Simulation summary

The (112) surface of Pr2Ni3P4 (P-4m2) (no spin) was studied in DFT (r2SCAN), where its E_vac − E_F equals 3.76 eV.
The (10-2) surface of Pd5Se4 (P21/c) was studied in DFT (r2SCAN), where its E_vac − E_F equals 5.36 eV.